First-principles data

Sr2Ca2In2N(1 1 0) surface in No. 141, 5.5 Å thick by r2SCAN+D3(BJ)-ATM (remark: doubtful: it includes the strain energy of another functional's geometry) → surface energy 1.0 J/m²
Mg2RhAu(1 1 0) surface in No. 123, 13.7 Å thick by HISS+SOC (remark: doubtful: it includes the strain energy of another functional's geometry) → surface energy 1.3 J/m²
SrHN(0 0 1) surface in No. 63, 10.8 Å thick by r²SCAN → surface energy 0.4 J/m²
ZrTi2Fe3(1 1 0) surface in No. 123, 8.4 Å thick by EAM (force field) → surface energy 2.0 J/m²
La2PtPd2(0 1 0) surface in No. 71, 13.3 Å thick by vdW-DF3-opt2 (remark: doubtful: it includes the strain energy of another functional's geometry) → surface energy 1.2 J/m²
EuC2 in I4/mmm, (100) surface, 3.8 Å film by SCAN+rVV10 (remark: doubtful: it includes the strain energy of another functional's geometry) → surface energy 1.1 J/m²
Sr2PdAuIn4(0 1 0) surface in No. 38, 11.4 Å thick by BEEF-vdW (remark: doubtful: it includes the strain energy of another functional's geometry) → surface energy 0.7 J/m²
PdAl2 in Fm-3m, (110) surface, 18.7 Å film by HSE (remark: doubtful: it includes the strain energy of another functional's geometry) → surface energy 1.3 J/m²
Sc2AlNbO7(0 1 0) surface in No. 8, 13.3 Å thick by r²SCAN → surface energy 1.3 J/m²
MgHfN2(10-10) surface in No. 166, 3.7 Å thick by GAM (remark: doubtful: it includes the strain energy of another functional's geometry) → surface energy 1.7 J/m²
CaRhAsF(1 0 0) surface in No. 129, 10.0 Å thick by GGA-PBEsol → surface energy 0.9 J/m²
CsPbTlBr6(11-20) surface in No. 149, 15.1 Å thick by r²SCAN → surface energy 0.1 J/m²
Au2In2SnBi(11-20) surface in No. 160, 9.3 Å thick by GGA-PBEsol → surface energy 0.6 J/m²
Y2PdGe2(1 0 0) surface in No. 127, 13.5 Å thick by optB88-vdW (remark: doubtful: it includes the strain energy of another functional's geometry) → surface energy 1.3 J/m²
Rh6CoPt2 in C2/m, (100) surface, 16.2 Å film by GGA-PBEsol → surface energy 2.9 J/m²
NiCu8(0 0 1) surface in No. 139, 7.1 Å thick by PET-OMat-S (machine-learned potential) → surface energy 1.7 J/m²